Simulation summary

rhombohedral barium strontium vanadium oxide (BaSr2V2O8) (R3m)
functional: r2SCAN
conduction-band effective mass: 2.19 mₑ

Zn2Ga3Al3 (Immm), (010) surface, 9.9 Å film
functional: vdW-DF3-opt2
remark: doubtful
density of electronic states g(E) within roughly 0.2 eV on either side of the Fermi level: 0.383 states/eV per atom

tetragonal calcium manganese iron silicide (CaMnFeSi2) (I-4m2), substitutional chromium on the iron site (CrFe), 1/5 substitution
functional: PBEsol
density of electronic states g(E) within roughly 0.4 eV on either side of the Fermi level: 0.665 states/eV per atom
spin polarization near EF: -21.39 %
net spin magnetic moment per cell: 15.66 Bohr magnetons
largest on-site spin moment: 1.978 Bohr magnetons

tetragonal intermetallic RhPd3 (I4/mmm)
functional: PBEsol
net magnetization: 0.28 μB/atom

trigonal HgSTe2Zn2 (P3m1), neutral sulfur on the tellurium site (STe) (next to 3 Hg and 1 Zn), periodic cell with 24 atoms
functional: LDA
theoretical gap between the highest occupied and lowest unoccupied levels: 0.000 eV

TaNbCN (P3m1)
functional: WC
density of electronic states g(E) within roughly 0.4 eV on either side of the Fermi level: 0.508 states/eV per atom

tetragonal intermetallic NiAu4Ag(101) (P4/mmm), 11.1 Å thick layer
functional: PBEsol
surface energy γ: 1.41 J/m²

Zr2PdZn2 (P4/mbm), (100) surface, 10.0 Å film
functional: PBEsol
electron work function: 3.57 eV

La2AsTe (Pmmn)
functional: r2SCAN
incompressibility: 62 GPa

trigonal intermetallic Ti4Nb3Pt2(0001) (P-3m1), 8.4 Å thick layer
functional: HSE06
remark: doubtful: it includes the strain energy of another functional's geometry
surface energy γ: 3.98 J/m²

rhombohedral intermetallic AuAg12Sn6 (R-3), neutral oxygen interstitial (O_{i}), pure-element reservoirs, 38-atom supercell
functional: HSE06
remark: doubtful: it includes the strain energy of another functional's geometry
formation enthalpy: 1.21 eV

orthorhombic SSeW (Pnma), 2D slab, 3-layer slab
functional: r2SCAN+D3(BJ)
hole effective mass (harmonic mean over directions): 0.858 mₑ